Computed values

HSE06 gives a Ge-site vacancy paired with interstitial H in rutile germanium dioxide (P4_2/mnm, #136) (charge -2, spin 1/2, about Cs symmetry, nucleus: Ge with 6 O at 1.76 to 1.97 Å, 1.91 Å from the atom with the most spin) (remark: the isotropic part lacks core polarization) a smallest-magnitude principal value of the ⁷³Ge hyperfine tensor of 9.81 MHz, an intermediate-magnitude principal value of the ⁷³Ge hyperfine tensor of 10.1 MHz and a largest-magnitude principal value of the ⁷³Ge hyperfine tensor of 11.0 MHz.